First-principles data

* IrCrVSi (space group F-43m): PBEsol+DMFT computed band gap 0.00 eV
* V3Ru5 (space group Pbam), (100) surface, 13.0 Å film: LDA density of states within about 0.2 eV of the Fermi level 0.732 states/eV per atom
* Cs2PtCl2Br2 (space group Pmm2): HSE06 lattice constant a 4.866 Å, lattice constant b 7.691 Å, lattice constant c 7.688 Å
* Ruddlesden-Popper Ba2ZrO4 (space group I4/mmm), Rb substituting for Ba, 1 in 10: HSE06 computed widest gap near the Fermi level 4.373 eV, computed gap between filled and empty levels 0.066 eV, net spin moment of the cell 1 μB, largest spin moment on one atom 0.328 μB
* RuCoNi2 (space group P-6m2), (11-20) surface, 7.6 Å film: PBEsol computed band gap 0.00 eV
* SnZrS$_{3}$Se (space group Pmn2$_{1}$), In replacing Sn (In$_\text{Sn}$), on 1 of 4 sublattice sites: SevenNet-0 (machine-learned potential) (remark: doubtful: it includes the strain energy of another functional's geometry) substitution energy 0.08 eV
* MoNb$_{5}$ (110) surface (space group P4/mmm), slab thickness = 6.9 Å: HISS density of states within about 0.2 eV of the Fermi level 0.784 states/eV per atom
* rhombohedral GaLaO$_{3}$ (space group R-3c), Ag replacing Ga (Ag$_\text{Ga}$), on 1 of 8 sublattice sites: DD-RSH-CAM (remark: doubtful) computed widest gap near the Fermi level 3.658 eV; vs measured: undoped GaLaO3 (orthorhombic perovskite, Pnma): band gap 4.4 eV
* SrTiO3 (space group Imma): DD-r2SCANH computed widest gap near the Fermi level 3.785 eV, computed gap between filled and empty levels 3.785 eV; vs measured: SrTiO3 (cubic perovskite, Pm-3m): band gap 3.2 eV
* TiS (space group P63/mmc), Sb substituting for Ti, 1 in 18: r2SCAN substitution energy 5.48 eV
* SnSi$_{3}$CGe$_{3}$ (space group Pmm2), neutral C vacancy (V$_\text{C}$), 32-atom simulation cell: GFN1-xTB (tight binding) density of states within about 0.4 eV of the Fermi level 0.274 states/eV per atom
* AlPd$_{2}$La$_{5}$ (space group Fmmm), In replacing Al (In$_\text{Al}$), on 1 of 4 sublattice sites: MACE-MPA-0 (machine-learned potential) substitution energy -0.41 eV
* ordered Sc$_{0.25}$In$_{0.375}$Ga$_{0.375}$N (space group P3m1), Cd replacing Ga (Cd$_\text{Ga}$) (site 1 of 3), on 1 of 12 sublattice sites: HSE06 (remark: doubtful: a missing or small moment may come from starting with too little spin, or none) computed gap between filled and empty levels 0.000 eV
* Bi$_{2}$ZnRa$_{2}$ (space group C2/c), neutral Bi vacancy (V$_\text{Bi}$), 30-atom host supercell, chemical potentials taken from the elemental phases: r2SCAN+rVV10+SOC (remark: doubtful: it includes the strain energy of another functional's geometry) formation energy 2.66 eV
* Mg2LaZn2Sn2 (space group R-3m), (11-20) surface, 7.0 Å film: r2SCAN+SOC density of states within about 0.2 eV of the Fermi level 0.357 states/eV per atom
* Ni$_{2}$PtCo (100) surface (space group I-4m2), slab thickness = 9.0 Å: rev-vdW-DF2 net magnetic moment 0.92 μB/atom